{"formula": "monoclinic Cr5InSe8", "sg": "Cm, No. 8", "xc": "r2SCAN meta-GGA", "Ps [μC/cm2]": 8.3, "upper-bound estimate of the polarization reversal barrier Eb [meV per atom]": 1.5, "upper limit on the depth of the polar energy well [meV per atom]": 1.5, "upper limit of the intrinsic coercive field [MV/cm]": 2.1, "nonpolar reference energy per atom above the polar state [meV per atom]": 1.5}
{"formula": "rhombohedral PdMgO3", "sg": "R3c, No. 161", "xc": "r2SCAN meta-GGA", "Ps [μC/cm2]": 58.5, "upper-bound estimate of the polarization reversal barrier Eb [meV per atom]": 139, "upper limit on the depth of the polar energy well [meV per atom]": 139, "upper limit of the intrinsic coercive field [MV/cm]": 58.3, "nonpolar reference energy per atom above the polar state [meV per atom]": 139}
{"formula": "BaSn2O2(OH)2", "sg": "P21/m", "xc": "r2SCAN+rVV10", "Ps [μC/cm2]": 0.0}
{"formula": "BaSr3Sn4O12", "sg": "Pm", "xc": "r2SCAN meta-GGA", "Ps [μC/cm2]": 1.5, "upper-bound estimate of the polarization reversal barrier Eb [meV per atom]": 8.5, "upper limit on the depth of the polar energy well [meV per atom]": 8.5, "upper limit of the intrinsic coercive field [MV/cm]": 108, "nonpolar reference energy per atom above the polar state [meV per atom]": 8.5}
{"formula": "orthorhombic ZnMgS2", "sg": "Pna21, No. 33", "xc": "r2SCAN meta-GGA", "Ps [μC/cm2]": 59.0, "upper-bound estimate of the polarization reversal barrier Eb [meV per atom]": 111, "upper limit on the depth of the polar energy well [meV per atom]": 111, "upper limit of the intrinsic coercive field [MV/cm]": 28.0, "nonpolar reference energy per atom above the polar state [meV per atom]": 111}
{"formula": "Nb(O2)F5", "sg": "Imm2", "xc": "r2SCAN+rVV10", "Ps [μC/cm2]": 19.9, "upper-bound estimate of the polarization reversal barrier Eb [meV per atom]": 8.9, "upper limit on the depth of the polar energy well [meV per atom]": 8.9, "upper limit of the intrinsic coercive field [MV/cm]": 7.4, "nonpolar reference energy per atom above the polar state [meV per atom]": 8.9}
{"formula": "orthorhombic SnCuYS3", "sg": "Ama2, No. 40", "xc": "r2SCAN meta-GGA", "Ps [μC/cm2]": 35.7, "upper-bound estimate of the polarization reversal barrier Eb [meV per atom]": 22.5, "upper limit on the depth of the polar energy well [meV per atom]": 22.5, "upper limit of the intrinsic coercive field [MV/cm]": 7.4, "nonpolar reference energy per atom above the polar state [meV per atom]": 22.5}
{"formula": "MnScF7", "sg": "P21", "xc": "r2SCAN+U", "Ps [μC/cm2]": 0.3, "upper-bound estimate of the polarization reversal barrier Eb [meV per atom]": 1.7, "upper limit on the depth of the polar energy well [meV per atom]": 1.7, "nonpolar reference energy per atom above the polar state [meV per atom]": 1.7}
{"formula": "orthorhombic HgMgS2", "sg": "Pna21, No. 33", "xc": "r2SCAN meta-GGA", "Ps [μC/cm2]": 54.7, "upper-bound estimate of the polarization reversal barrier Eb [meV per atom]": 97.2, "upper limit on the depth of the polar energy well [meV per atom]": 97.2, "upper limit of the intrinsic coercive field [MV/cm]": 23.0, "nonpolar reference energy per atom above the polar state [meV per atom]": 97.2}
{"formula": "monoclinic Pb2TeO5", "sg": "C2/c, No. 15", "xc": "r2SCAN meta-GGA", "Ps [μC/cm2]": 0.0}
{"formula": "triclinic CaFe4P4O16", "sg": "P1, No. 1", "xc": "r2SCAN+U", "Ps [μC/cm2]": 4.0}
{"formula": "FeGa2(PO4)3", "sg": "C2", "xc": "r2SCAN+U", "Ps [μC/cm2]": 0.7, "upper-bound estimate of the polarization reversal barrier Eb [meV per atom]": 40.1, "upper limit on the depth of the polar energy well [meV per atom]": 40.1, "nonpolar reference energy per atom above the polar state [meV per atom]": 40.1}